a learned potential predicts that rhombohedral Al9Ca5In6 (R-3m, rhombohedral) (pair: Al In) has a lowest two-atom swap energy from a machine-learned potential (MLIP-relaxed cells, no DFT relaxation) of -0.11 eV and a machine-learned potential energy difference, lowest competing ordering minus the given structure, in cells relaxed by that potential and not by DFT (smallest cells, or any size if clearly below that structure) of -7 meV atom⁻¹.